| crystal | symmetry | case | theory | remark | result |
|---|---|---|---|---|---|
| Ca2Zn3In | Cm | Ga_In center, on 1 of 4 sublattice sites | HSE06 | - | electronic density of states near the Fermi level (within about 0.4 eV) 0.384 states/eV per atom |
| Zr2Mo2C3 | R3m | neutral Mo vacancy (3-fold site), 28-atom cell | PBEsol | - | electronic density of states near the Fermi level (within about 0.4 eV) 0.492 states/eV per atom |
| Ca2MnPd3As4 | P-4m2 | Mn_Pd^{0} center (4-fold site), 30-atom supercell | PBEsol | - | electronic density of states near the Fermi level (within about 0.4 eV) 0.510 states/eV per atom; spin polarization around the Fermi energy -9.11 %; total spin moment m_s of the cell 13.65 μ_B; largest atomic spin magnetic moment 3.381 μ_B |
| MgCuIn4 | I4/mcm | Va_Cu^{0} center, 24-atom supercell | rev-vdW-DF2 | - | electronic density of states near the Fermi level (within about 0.4 eV) 0.359 states/eV per atom |
| AuCu5Sn3Bi3 | P3m1 | Sn_Cu^{0} center (site 5 of 5), 36-atom supercell | HSE06 | - | electronic density of states near the Fermi level (within about 0.4 eV) 0.324 states/eV per atom |
| HfIn15Bi16 | I-4m2 | - | r²SCAN | - | electronic density of states near the Fermi level (within about 0.4 eV) 0.336 states/eV per atom |
| Mo6PtNi | P4/mmm | - | HSE03 | - | electronic density of states near the Fermi level (within about 0.4 eV) 0.732 states/eV per atom |
| Pt2PdAu9 | P4/mmm | Zn_Au center (site 2 of 4), on 1 of 18 sublattice sites | HSE06 | - | electronic density of states near the Fermi level (within about 0.4 eV) 0.248 states/eV per atom |
| Cr2FeAl | F-43m | - | PBEsol | doubtful | electronic density of states near the Fermi level (within about 0.4 eV) 0.908 states/eV per atom; spin polarization around the Fermi energy -50.49 %; largest atomic spin magnetic moment 1.099 μ_B |
| Ni2ZnSnPb3 | Cm | - | HSE06 | - | electronic density of states near the Fermi level (within about 0.4 eV) 0.334 states/eV per atom; energy relative to the composition-weighted average of Ni2ZnSn4 and Ni2ZnPb4 in their R-3m forms 0.665 meV per atom |
| L12 TiRh3 | - | Sc_Ti center, on 1 of 8 sublattice sites | MS0 | - | electronic density of states near the Fermi level (within about 0.4 eV) 0.796 states/eV per atom |
| Ru4CoIr7 | C2 | - | r2SCAN+rVV10 | - | electronic density of states near the Fermi level (within about 0.4 eV) 0.938 states/eV per atom |
| In4Al2N5As | Cm | Ga_Al center (4-fold site), on 1 of 6 sublattice sites | HSE06 | - | electronic density of states near the Fermi level (within about 0.4 eV) 0.050 states/eV per atom |
| Sr2PdZn | R3m | - | HSE06 | - | electronic density of states near the Fermi level (within about 0.4 eV) 0.542 states/eV per atom |
| Ta2Mn3Ge | P63/mmc | - | r²SCAN | - | electronic density of states near the Fermi level (within about 0.4 eV) 0.765 states/eV per atom; spin polarization around the Fermi energy 14.13 %; largest atomic spin magnetic moment 1.853 μ_B |
| Au7Ag2 | P-31m | Va_Au^{0} center (next to 2 Ag and 10 Au), 27-atom supercell | r²SCAN | doubtful | electronic density of states near the Fermi level (within about 0.4 eV) 0.319 states/eV per atom |